Simulation summary

A Ge substitutional on P in Ga2InPAs2 (Cm, No. 8) (1/5 substitution) was studied in MS2 (remark: doubtful: it includes the strain energy of another functional's geometry), where its substitution energy equals 1.56 eV.
An I substitutional on Br (site 1 of 2) in Li2BrCl (Imma, No. 74) (1/8 substitution) was studied in RPBE (remark: doubtful: it includes the strain energy of another functional's geometry), where its substitution energy equals 0.88 eV.
An O substitutional on F in CaBaF2Cl2 (P4mm, No. 99) (1/8 substitution) was studied in LDA, where its substitution energy equals 3.90 eV.
Within MACE-MPA-0 (machine-learned potential), Sr substituting for Eu in EuB6 (Pm-3m) (1 in 4) is found to have a substitution energy of 0.22 eV.
A Bi substitutional on S (site 1 of 2) in HgS (mercury sulfide) (P63mc, No. 186) (+0.75% (0001) epitaxial strain, dopant fraction 1/16) was studied in MS2 (remark: doubtful: it includes the strain energy of another functional's geometry), where its substitution energy equals 1.49 eV.
Within GGA-PBEsol, a Sb substitutional on Ge (site 5 of 5) in Ge5Si7 (P1, No. 1) (1/10 substitution) (remark: doubtful) is found to have a substitution energy of 0.86 eV.
Within MACE-MPA-0 (machine-learned potential), a S substitutional on N (site 1 of 2) in Sc2GaN3 (scandium gallium nitride) (Immm, No. 71) (1/15 substitution) is found to have a substitution energy of 0.66 eV.
Within PET-OMat-S (machine-learned potential), a Sn substitutional on Ga in ScIn2GaO6 (scandium indium gallium oxide) (R3, No. 146) (1/4 substitution) is found to have a substitution energy of 0.91 eV.